DFT results

Q: What does r²SCAN+U, by a search for non-collinear orders give for Mn5O8 (C2/m)?
A: The M_tot (noncollinear) is 0.00 μB per formula unit.